Within r2SCAN+rVV10, HfCl4 adsorbed on a full inhibitor layer of p-toluidine (bound by toluidine → C7H8N* + ½ H2; 4.0 per nm²), less one molecule per cell, on bare Cu(111) (1.48 nm² cell) (remark: it binds more strongly between the inhibitors) is found to have a shortest hafnium–carbon distance, from the molecule to an inhibitor of 3.49 Å, a precursor Hf height above the top non-hydrogen atom of the undisturbed layer of 0.2 Å and a net Bader charge of the adsorbed molecule of -0.03 e.
HfCl4 adsorbed on a full inhibitor layer of aniline (bound by aniline → aniline*; 3.3 per nm²) on amorphous HfO2 with a surface F density of 6.7 nm⁻² (1.19 nm² cell) was studied in r2SCAN+rVV10 (remark: one patch of a glass that a learned potential made; the slab has a lower form), where its shortest hafnium–carbon distance, from the molecule to an inhibitor equals 3.50 Å, its precursor Hf height above the top non-hydrogen atom of the undisturbed layer equals 1.2 Å and its net Bader charge of the adsorbed molecule equals -0.02 e.